We ran DD-RSH-CAM on a vacant S site in PbFCl-type NdSF (remark: further charges may be stable; 4f levels left out) and found that its (2+/1+) thermodynamic transition level above the valence band edge is 2.50 eV and its (2+/1+) thermodynamic transition level below the conduction band edge is 0.14 eV.

When a (001)-oriented surface of Tb$_2$Ti$_2$O$_5$S$_2$ in I4/mmm (terminated by S over Tb, from the bulk band edges) is calculated with HSE06 hybrid DFT (remark: 4f levels left out), the E$_{vac}$ − E$_{VBM}$ is 6.83 eV.

We ran HSE06 hybrid DFT on the (011) surface of LaCuTeS in P21/c (ending in Cu over Te, from the bulk band edges) and found that its electron affinity χ is 3.66 eV.

We ran r2SCAN meta-GGA on a (0001)-oriented surface of ZnPdF$_6$ in R$\bar{3}$ (terminated by a half-occupied layer of Zn over 3 F, from the bulk band edges) and found that its E$_{vac}$ − E$_{VBM}$ is 10.18 eV.

When a (100)-oriented surface of K$_2$InCl$_5$·H$_2$O in Pnma (terminated by Cl over O, from the bulk band edges) is calculated with r2SCAN meta-GGA, the electron affinity χ is 3.66 eV.

When a vacant Se site in Zn$_2$TeSe in I$\bar{4}$2d (in the growth regime where the defect forms most readily) is calculated with r2SCAN+rVV10 with HSE06 band edges (remark: further charges may be stable), the defect formation energy at the valence band maximum (q = +2) is 0.38 eV, the defect formation energy at the valence band maximum (q = +1) is 1.70 eV, the defect formation energy at the valence band maximum (q = 0) is 2.17 eV, the defect formation energy at the valence band maximum (q = -1) is 3.91 eV and the defect formation energy at the valence band maximum (q = -2) is 5.56 eV.

When Sb hopping between interstitial positions in zinc(II) selenide (q = +3) is calculated with RPA+ on r2SCAN's orbitals (remark: this method missed its lab check), the energy barrier for migration in three dimensions is 0.35 eV.

We ran r2SCAN+rVV10 with HSE06 band edges on Cu vacancy in Cu2CdGeTe2Se2 in Fmm2 (in the growth that favours it most) and found that its defect formation energy at the valence band maximum (q = 0) is 0.32 eV and its defect formation energy at the valence band maximum (q = -1) is 0.35 eV.

When a (10$\bar{1}$1)-oriented surface of paraelectric hexagonal YMO (terminated by a half-occupied layer of Y over 2 O, from the bulk band edges) is calculated with HSE06 hybrid DFT, the E$_{vac}$ − E$_{VBM}$ is 4.61 eV.

We ran r2SCAN meta-GGA on the (110) surface of Pd8Al21 in I41/a (ending in 2 Al (out of 3 Al) over Pd and, on the other side, ending in Al (out of 3 Al) over Al and Pd) and found that its mean surface excess energy per unit area is 1.42 J/m^2 and its half the trace of the mean surface stress tensor (tensile positive) is 1.4 N/m.

We ran r2SCAN+rVV10 with HSE06 band edges on As vacancy in Ca3In2As4 in Pnnm (site 4g at 0.26 0.57 0) and found that its ZPL (e⁻ capture at q = +1) is 0.50 eV, its d$_{FC}$ (electron capture, initial charge state +1) is 0.34 eV, its ⟨ħω⟩ (e⁻ capture, initial q = +1) is 17 meV, its lower bound on the Huang–Rhys factor S for electron capture in charge state +1 is 20.3 and its classical barrier height E$_b$ for radiationless electron capture at defect charge +1 is 0.02 eV.

When VSe in P63/mmc is calculated with r2SCAN meta-GGA, the energy above the hull (EAH) is 0.0 meV per atom, the cohesive energy is 4.66 eV/atom and the mass per unit volume is 5.86 g/cm^3.

When Mg replacing Y in CsYCdSe$_3$ in Cmcm is calculated with r2SCAN+rVV10 with HSE06 band edges, the spectral width of the emission at T = 300 K (e⁻ capture, initial q = 0) is 0.54 eV.

We ran r2SCAN+rVV10 with HSE06 band edges on Ni replacing Sc in ScAsS$_3$ in Pnma (in the growth regime where the defect forms most readily) and found that its defect formation energy at the valence band maximum (q = +1) is 0.23 eV, its defect formation energy at the valence band maximum (q = 0) is 0.87 eV, its defect formation energy at the valence band maximum (q = -1) is 1.87 eV, its defect formation energy at the valence band maximum (q = -2) is 3.93 eV and its defect formation energy at the valence band maximum (q = -3) is 5.88 eV.

We ran r2SCAN meta-GGA on a (11$\bar{2}$0)-oriented surface of AuInO$_2$ in R$\bar{3}$m (terminated by AuInO$_2$ over AuInO$_2$) and found that its outward relaxation of surface Au atoms relative to the slab center is -0.09 Å, its outward relaxation of surface In atoms relative to the slab center is -0.15 Å and its outward relaxation of surface O atoms relative to the slab center is -0.02 Å.

When CrTaS$_4$ in P2/m is calculated with r2SCAN+rVV10, the ΔH$_f$ is -1.07 eV/atom.